Calculated properties

When PbS (cubic, Fm-3m) at ambient pressure is measured, a = 5.936 Å (299 K) and the density is 7500 kg/m³ (299 K).
Q: What does PBEsol give for galena (PbS) (at 2 GPa)?
A: The unit-cell edge length a is 5.837 angstrom, the crystallographic density D_x is 7.989 g/cm^3, the mean distance to the closest neighbouring atom is 2.919 angstrom, the shortest S–neighbor distance in the first coordination shell is 2.919 angstrom, the first-shell S bond distance (max.) is 2.919 angstrom and the relative volume variation is -3.040 %.

Experiment gives CaF2 (Fm-3m) a smallest direct gap of 11.7 eV (fluorite, single crystal, Γ15-Γ1 interband transition, above exciton peak, reflection spectra).
Q: What does PBE0@PBE give for α-CaF2?
A: The computed lowest direct band-gap energy E_dir is 10.60 eV.

Task: estimate the HSE06@PBE result for cubic Cs2SiF6 in Fm-3m.
Answer: computed lowest direct band-gap energy E_dir 9.491 eV

Task: estimate the r2SCAN result for tetragonal NbRu2Al in P4/mmm.
Answer: formation enthalpy -0.66 eV atom⁻¹

Q: What does PET-OMat-S (machine-learned potential) give for orthorhombic VTiSi4 in F222?
A: The formation enthalpy is -0.52 eV atom⁻¹.

Experiment gives unstrained Na3P (DO18, P63/mmc) a = 4.99, c = 8.82 Å. Experiment gives unstrained Na3P (P63/mmc) a density of 1.74 g/cm³.
Q: What does PBEsol give for hexagonal Na3P (+2% biaxial strain in the (0001) plane)?
A: The unit-cell edge length a is 5.014 angstrom, the lattice constant c is 8.717 angstrom, the crystallographic density D_x is 1.749 g/cm^3, the mean distance to the closest neighbouring atom is 2.872 angstrom, the shortest Na–neighbor distance in the first coordination shell is 2.865 angstrom and the first-shell Na bond distance (max.) is 3.257 angstrom.

Task: estimate the PBEsol result for hexagonal LiBaAs in P-6m2 (at 1 GPa) (remark: without LO-TO splitting).
Answer: highest optical phonon frequency at Γ 377 1/cm

Task: estimate the r²SCAN+D3(BJ) result for tetragonal Al3NSb2 in I-4m2 (remark: doubtful: it includes the strain energy of another functional's geometry).
Answer: formation enthalpy -0.18 eV atom⁻¹